Rh7Al (#225), biaxial ε∥ = -0.75%, (001) plane | GFN1-xTB (tight binding) | strain-induced change in total energy 1.298 meV atom⁻¹ | mean in-plane stress (negative in compression) -2.282 GPa
Nb3B4 (#71), +3% shear deformation between [010] and [100] | SevenNet-0 (machine-learned potential) | strain-induced change in total energy 2.942 meV atom⁻¹ | shearing stress 2.994 GPa
Fe5Co6In (Immm), +1.6% biaxial strain in the (001) plane | MACE-MPA-0 (machine-learned potential) | strain-induced change in total energy 6.877 meV atom⁻¹ | mean in-plane stress (negative in compression) 5.396 GPa
BaCrS2 (#129), (001) plane strained biaxially by +3%, remaining dimensions unchanged | MACE-MPA-0 (machine-learned potential) | strain-induced change in total energy 18.13 meV atom⁻¹ | mean in-plane stress (negative in compression) 3.670 GPa
Sn4Si9C (Cm), +0.8% uniaxial strain along [001] | r2SCAN | strain-induced change in total energy 0.652 meV atom⁻¹ | stress along the uniaxial loading direction (positive for tension) 1.230 GPa
NaBaHgBi (#216), biaxial ε∥ = +1%, (111) plane | PET-OMAD-S (machine-learned potential) | strain-induced change in total energy 0.914 meV atom⁻¹ | mean in-plane stress (negative in compression) 0.437 GPa
W5Te8 (#12), under uniaxial strain of -1.5% in the [001] direction | PET-OMat-S (machine-learned potential) | strain-induced change in total energy 1.676 meV atom⁻¹ | stress along the uniaxial loading direction (positive for tension) -1.476 GPa
Li2MnCl4 (#121), biaxial ε∥ = +1.6%, (001) plane | MACE-MPA-0 (machine-learned potential) | strain-induced change in total energy 0.496 meV atom⁻¹ | mean in-plane stress (negative in compression) 0.186 GPa
Au3Ni4In2 (#12), biaxial ε∥ = +2%, (001) plane | PET-OMAD-S (machine-learned potential) | strain-induced change in total energy 7.711 meV atom⁻¹ | mean in-plane stress (negative in compression) 4.160 GPa
Mg3Pb4S3Se4 (#160), +3.38% shear deformation between [11-20] and [0001] | r2SCAN | strain-induced change in total energy 3.555 meV atom⁻¹ | shearing stress 1.373 GPa
Cd2Zn3S2Te3 (R3m), +2% biaxial strain in the (0001) plane, other dimensions held | PBEsol | strain-induced change in total energy 6.919 meV atom⁻¹ | mean in-plane stress (negative in compression) 2.189 GPa
MnFe4Al3 (#123), under uniaxial strain of -2% in the [001] direction | PET-OMat-S (machine-learned potential) | strain-induced change in total energy 2.368 meV atom⁻¹ | stress along the uniaxial loading direction (positive for tension) -3.231 GPa
tetragonal rutile tin(IV) oxide, biaxial ε∥ = -0.75%, (100) plane | rigid-ion Morse (force field) | strain-induced change in total energy 1.377 meV atom⁻¹ | mean in-plane stress (negative in compression) -2.475 GPa
Sc2MnNi3 (#65), under uniaxial strain of +0.8% in the [001] direction | MACE-MPA-0 (machine-learned potential) | strain-induced change in total energy 0.243 meV atom⁻¹ | stress along the uniaxial loading direction (positive for tension) 0.672 GPa
FeSeO (#14), biaxial ε∥ = +2.4%, (100) plane | PBEsol | strain-induced change in total energy 15.04 meV atom⁻¹ | mean in-plane stress (negative in compression) 8.278 GPa
ZrNb2Mn (P4/mmm), +3% uniaxial strain along [110] | SevenNet-l3i5 (machine-learned potential) | strain-induced change in total energy 3.563 meV atom⁻¹ | stress along the uniaxial loading direction (positive for tension) 2.152 GPa
ordered ZrIn0.5Al0.25Ga0.25 (#65), (001) plane strained biaxially by +2%, remaining dimensions unchanged | PET-OMat-S (machine-learned potential) | strain-induced change in total energy 10.76 meV atom⁻¹ | mean in-plane stress (negative in compression) 3.948 GPa
Li2SnGeS4 (Cm), -1.5% biaxial strain in the (100) plane | LAK | strain-induced change in total energy 2.905 meV atom⁻¹ | mean in-plane stress (negative in compression) -1.334 GPa
ordered Mg0.2Zn0.8S0.2Se0.8 (#160), biaxial ε∥ = +0.75%, (10-10) plane | MACE-MPA-0 (machine-learned potential) | strain-induced change in total energy 0.828 meV atom⁻¹ | mean in-plane stress (negative in compression) 0.742 GPa
Sn4Ge5Si5 (#160), biaxial ε∥ = -1%, (0001) plane | PET-OMat-S (machine-learned potential) | strain-induced change in total energy 2.060 meV atom⁻¹ | mean in-plane stress (negative in compression) -1.296 GPa
Cr3GaC2 (P63/mmc), +1% uniaxial strain along [11-20] | PET-OMat-S (machine-learned potential) | strain-induced change in total energy 0.847 meV atom⁻¹ | stress along the uniaxial loading direction (positive for tension) 2.575 GPa
Sr3WO6 (C2/m), +2% biaxial strain in the (010) plane, other dimensions held | SevenNet-l3i5 (machine-learned potential) | strain-induced change in total energy 9.012 meV atom⁻¹ | mean in-plane stress (negative in compression) 4.420 GPa
Co2NiAl (#225), under uniaxial strain of +0.8% in the [111] direction | PET-OMat-S (machine-learned potential) | strain-induced change in total energy 0.787 meV atom⁻¹ | stress along the uniaxial loading direction (positive for tension) 2.775 GPa
BaSrCrSnO6 (#216), (001) plane strained biaxially by +3%, remaining dimensions unchanged | MACE-MPA-0 (machine-learned potential) | strain-induced change in total energy 16.61 meV atom⁻¹ | mean in-plane stress (negative in compression) 6.487 GPa